A surface O atom (bonded to H and Zn, and to Si of the adsorbate; donating an H bond to Cl; 0.4 Å above the adsorbate-free surface's top heavy atom) beside reacted SiMe3Cl (split into C3H9Si (on O) and Cl (on In)) on amorphous InGaZnO4 bearing 6.9 OH groups per square nanometer (adsorption density 0.86 nm⁻²) was studied in r2SCAN ΔSCF on r2SCAN+rVV10 geometries (remark: its lab check passed, but had no case like this; one small patch, and a learned potential made the glass; the surface is metastable, as it has a lower form; other products may be lower), where its O 1s core-level binding energy (CLBE, from the surface's pre-adsorption vacuum level, aligned to one measured peak) equals 537.58 eV, its O 1s binding energy shift relative to the substrate peak equals 3.03 eV, its initial-state contribution to the O 1s core-level shift relative to the substrate peak equals 1.50 eV and its O 1s XPS shift due to final-state effects, measured from the substrate's own peak equals 1.53 eV. Within PBEsol ΔSCF on r2SCAN+rVV10 geometries, an O atom (bonded to C and Ti; one of 4 alike) of gaseous tetramethoxotitanium (Ti(OMe)4) (gas phase, single molecule) is found to have an O 1s core ionization energy (vacuum-level reference, calibrated using one measured peak) of 537.00 eV and an O 1s binding energy shift relative to O bonded to 2 H in gas-phase H2O of -2.91 eV. Within PBEsol ΔSCF on r2SCAN+rVV10 geometries, a surface O atom (bonded to H and 2 Al; donating an H bond to F; 2.0 Å below the adsorbate-free surface's top heavy atom) beside reacted HF (split into F (on Al) and H (on O)) on amorphous Al2O3 with 7.2 F atoms/nm² (adsorption density 0.90 nm⁻²) (remark: its lab check passed, but had no case like this; one small patch, and a learned potential made the glass; the surface is metastable, as it has a lower form; other products may be lower) is found to have an O 1s core-level binding energy (CLBE, from the surface's pre-adsorption vacuum level, aligned to one measured peak) of 539.55 eV and an O 1s binding energy shift relative to the substrate peak of 1.81 eV. Within r2SCAN ΔSCF, an O atom (bonded to 1 W at 1.85 Å and 1 Hf at 1.96 Å with an angle of 126°; 1.5 Å into the orthorhombic Hf0.5Zr0.5O2 from the electrode's outer plane that the polarization points away from) in a stack of W(001)/Hf0.5Zr0.5O2 (orthorhombic)/W(001) + 6.0 O/nm² (remark: atoms' shifts narrowly missed their lab check; one small model of the interface; the stack has a lower, rebuilt form; the oxide's binding energies are probably too high) is found to have an O 1s XPS peak position in binding energy (E_F = 0, calibrated to one measured peak) of 530.11 eV. A surface O atom (bonded to Ti, and to Zn of the adsorbate; accepting an H bond from O; 0.1 Å below the adsorbate-free surface's top heavy atom) beside the adsorbed product of the step O-H* + ZnEt2 → O-ZnEt* + C2H6 on (001)-oriented anatase TiO2 after surface hydroxylation (4.7 × 10¹⁴ terminal OH groups/cm²) (adsorption density 0.78 nm⁻²) was studied in r2SCAN ΔSCF on r2SCAN+rVV10 geometries (remark: its lab check passed, but had no case like this; the real surface's full reconstruction is left out; the product may have lower forms), where its O 1s core-level binding energy (CLBE, from the surface's pre-adsorption vacuum level, aligned to one measured peak) equals 535.65 eV, its O 1s binding energy shift relative to the substrate peak equals 0.00 eV, its initial-state contribution to the O 1s core-level shift relative to the substrate peak equals -0.37 eV and its O 1s XPS shift due to final-state effects, measured from the substrate's own peak equals 0.37 eV. A surface O atom (bonded to 3 Zr, and to B of the adsorbate; 0.8 Å below the adsorbate-free surface's top heavy atom) beside reacted B2H6 (rearranged) on hydroxyl-covered monoclinic ZrO2(-111) with a bridging OH density of 4.5 × 10¹⁴ cm⁻² (adsorption density 0.75 nm⁻²) was studied in r2SCAN ΔSCF on r2SCAN+rVV10 geometries (remark: its lab check passed, but had no case like this; other products may be lower), where its O 1s core-level binding energy (CLBE, from the surface's pre-adsorption vacuum level, aligned to one measured peak) equals 535.98 eV, its O 1s binding energy shift relative to the substrate peak equals 1.32 eV, its initial-state contribution to the O 1s core-level shift relative to the substrate peak equals 0.81 eV and its O 1s XPS shift due to final-state effects, measured from the substrate's own peak equals 0.51 eV. Within PBEsol ΔSCF on r2SCAN+rVV10 geometries, an O atom (bonded to 2 Si of the surface) of reacted MoO2Cl2 (split into Cl2HMoO (with H from the slab, on Si) and O (on Si)) on Si(100)-(2×1) with the dangling bond of every dimer atom saturated by one H (adsorption density 0.85 nm⁻²) (remark: its lab check passed, but had no case like this; other products may be lower) is found to have an O 1s core-level binding energy (CLBE, from the surface's pre-adsorption vacuum level, aligned to one measured peak) of 535.80 eV. A surface O atom (bonded to 4 La; 1.0 Å below the adsorbate-free surface's top heavy atom) beside the adsorbed product of the step Hf(NMe2)4 → Hf(NMe2)3* + NMe2* on bare hexagonal La2O3(0001) (coverage 0.83 per nm²) was studied in r2SCAN ΔSCF on r2SCAN+rVV10 geometries (remark: its lab check passed, but had no case like this; the product may have lower forms; a little less sure, as it converged slowly), where its O 1s core-level binding energy (CLBE, from the surface's pre-adsorption vacuum level, aligned to one measured peak) equals 532.98 eV. A surface O atom (bonded to 3 Hf, and to Hf of the adsorbate; 1.3 Å below the adsorbate-free surface's top heavy atom) beside the adsorbed product of the step O-Hf(NEtMe)3* + H2O → O-Hf(NEtMe)2(OH)* + HNEtMe (earlier: Hf(NEtMe)4 binds at O-H and loses NEtMe as HNEtMe) on hydroxylated monoclinic HfO2(-111) surface (2.3 terminal OH/nm², 2.3 bridging OH/nm²) (adsorption density 0.76 nm⁻²) was studied in r2SCAN ΔSCF on r2SCAN+rVV10 geometries (remark: its lab check passed, but had no case like this; the product may have lower forms), where its O 1s core-level binding energy (CLBE, from the surface's pre-adsorption vacuum level, aligned to one measured peak) equals 535.15 eV, its O 1s binding energy shift relative to the substrate peak equals -0.05 eV, its initial-state contribution to the O 1s core-level shift relative to the substrate peak equals -0.10 eV and its O 1s XPS shift due to final-state effects, measured from the substrate's own peak equals 0.05 eV. An O atom (bonded to 3 Mo of the surface) of reacted CO2 (split into O (on Mo) and CO (on Mo)) on bare Mo(110) (coverage 0.89 per nm²) was studied in RPBE ΔSCF on r2SCAN+rVV10 geometries (remark: other products may be lower), where its BE(O 1s) relative to the Fermi edge with single-line experimental calibration equals 530.34 eV. Within HSE06 ΔSCF on r2SCAN+rVV10 geometries, a surface O atom (bonded to Si, and to Mo of the adsorbate; 0.3 Å below the adsorbate-free surface's top heavy atom) beside the adsorbed product of the step O-MoCl4* + BEt3 → O-MoEtCl3* + BEt2Cl (earlier: MoCl5 binds at O-H and loses Cl as HCl) on SiO2(101) (α-cristobalite, single SiOH: 4.9 nm⁻²) (adsorption density 0.61 nm⁻²) (remark: its lab check passed, but had no case like this; the product may have lower forms) is found to have an O 1s core-level binding energy (CLBE, from the surface's pre-adsorption vacuum level, aligned to one measured peak) of 538.10 eV and an O 1s binding energy shift relative to the substrate peak of 0.15 eV. Within r2SCAN ΔSCF on r2SCAN+rVV10 geometries, an O atom (bonded to Mo) of intact adsorbed MoOCl4 on clean Cu(111) (adsorption density 1.14 nm⁻²) (remark: its lab check passed, but had no case like this; at best metastable, as a reacted form is lower; a charge-transfer final state, so the main line may lie higher) is found to have a BE(O 1s) relative to the Fermi edge with single-line experimental calibration of 530.89 eV. A surface O atom (bonded to 3 Zn; accepting an H bond from O; 1.6 Å below the surface's top heavy atom; one of 4 alike) of hydroxylated wurtzite ZnO(10-10), with 3.0 terminal OH, 3.0 bridging OH and 3.0 H2O per nm² was studied in r2SCAN ΔSCF on r2SCAN+rVV10 geometries, where its O 1s core ionization energy (vacuum-level reference, calibrated using one measured peak) equals 534.72 eV, its O 1s binding energy shift relative to the substrate peak equals -0.24 eV, its initial-state contribution to the O 1s core-level shift relative to the substrate peak equals -0.46 eV and its O 1s XPS shift due to final-state effects, measured from the substrate's own peak equals 0.22 eV. An O atom (in C5H13O2Si; bonded to C and Si; one of 2 alike) of the adsorbed product of the step N-H* + Si(nPr)(OMe)3 → N-Si(nPr)(OMe)2* + MeOH on (0001) surface of β-Si3N4 with NH2 and NH coverages of 6.0 and 6.0 nm⁻² (adsorption density 0.67 nm⁻²) was studied in HSE06 ΔSCF on r2SCAN+rVV10 geometries (remark: its lab check passed, but had no case like this; the product may have lower forms), where its O 1s core-level binding energy (CLBE, from the surface's pre-adsorption vacuum level, aligned to one measured peak) equals 536.33 eV. Within r2SCAN ΔSCF on r2SCAN+rVV10 geometries, an O atom (bonded to 3 Al of the surface) of the adsorbed product of the step MoO2Cl2 → MoOCl2* + O* on clean Al(111) (adsorption density 0.91 nm⁻²) (remark: its lab check passed, but had no case like this; the product may have lower forms) is found to have a BE(O 1s) relative to the Fermi edge with single-line experimental calibration of 531.03 eV. A surface O atom (bonded to 5 Mg, and to In of the adsorbate; 0.2 Å above the adsorbate-free surface's top heavy atom) beside intact adsorbed InMe3 on MgO(100) (clean surface) (adsorption density 0.71 nm⁻²) was studied in r2SCAN ΔSCF on r2SCAN+rVV10 geometries (remark: its lab check passed, but had no case like this), where its O 1s core-level binding energy (CLBE, from the surface's pre-adsorption vacuum level, aligned to one measured peak) equals 534.18 eV, its O 1s binding energy shift relative to the substrate peak equals 0.31 eV, its initial-state contribution to the O 1s core-level shift relative to the substrate peak equals 0.75 eV and its O 1s XPS shift due to final-state effects, measured from the substrate's own peak equals -0.44 eV. Within r2SCAN ΔSCF on r2SCAN+rVV10 geometries, an O atom (bonded to C and Si) of intact adsorbed Si(OEt)4 on clean Ru(0001) (adsorption density 0.99 nm⁻²) (remark: its lab check passed, but had no case like this; the hole is probably overscreened in this small cell; a charge-transfer final state, so the main line may lie higher) is found to have a BE(O 1s) relative to the Fermi edge with single-line experimental calibration of 533.74 eV. An O atom (bonded to C; one of 3 alike) of intact adsorbed Mo(CO)6 on RuAl(110) (clean surface) (adsorption density 1.00 nm⁻²) was studied in r2SCAN ΔSCF on r2SCAN+rVV10 geometries (remark: its lab check passed, but had no case like this; at best metastable, as a reacted form is lower; a charge-transfer final state, so the main line may lie higher), where its BE(O 1s) relative to the Fermi edge with single-line experimental calibration equals 532.52 eV. Within r2SCAN ΔSCF, an added O atom (bonded to 4 Ta at 2.02 to 2.05 Å; 3.3 Å into the electrode from the electrode's outer plane) at interstitial O (3.3 Å into the electrode from the electrode's outer plane) in a stack of metal-insulator-metal stack (amorphous Al2O3, TaN(001) electrodes, O excess of 4.8 atoms/nm²) (remark: atoms' shifts narrowly missed their lab check; one small model of the interface; the stack has a lower, rebuilt form; includes a wider rearrangement of the stack) is found to have an O 1s XPS peak position in binding energy (E_F = 0, calibrated to one measured peak) of 531.26 eV. Within RPBE ΔSCF on r2SCAN+rVV10 geometries, an O atom (bonded to N, and to Si of the surface) of intact adsorbed Co(CO)3(NO) on pristine CoSi2(111) terminated by a complete Si–Co–Si triple layer (adsorption density 0.91 nm⁻²) (remark: its lab check passed, but had no case like this; at best metastable, as a reacted form is lower) is found to have a BE(O 1s) relative to the Fermi edge with single-line experimental calibration of 530.93 eV. Within RPBE ΔSCF on r2SCAN+rVV10 geometries, an O atom (in CO; bonded to C, and to Ti of the surface) of reacted CoCp(CO)2 (split into C5H5Co (on Si and Ti), CO (on Ti) and CO (on Si and Ti)) on pristine C54 TiSi2(001) (adsorption density 0.64 nm⁻²) (remark: its lab check passed, but had no case like this; the thin slab distorts; the surface is metastable, as it has a lower form; other products may be lower) is found to have a BE(O 1s) relative to the Fermi edge with single-line experimental calibration of 530.59 eV. The mean line of the regular O atoms inside the amorphous Al2O3 in a stack of Al2O3 on Al0.25Ga0.75N(0001) was studied in r2SCAN ΔSCF on HSE06 geometries (remark: one small model of the interface; the glass has partly ordered), where its E_B(O 1s) vs. Al0.25Ga0.75N VBM, calibrated on one measured line equals 529.58 eV. Within PBEsol ΔSCF on r2SCAN geometries, an O atom (bonded to 2 Al at 1.74 to 1.79 Å and 1 Ru at 2.11 Å; 2.1 Å into the amorphous Al2O3 from the electrode's outer plane) in a stack of amorphous Al2O3 between Ru(0001) electrodes (remark: atoms' shifts narrowly missed their lab check; one small model of the interface; the stack has a lower, rebuilt form; the oxide's binding energies are probably too high) is found to have an O 1s XPS peak position in binding energy (E_F = 0, calibrated to one measured peak) of 530.61 eV.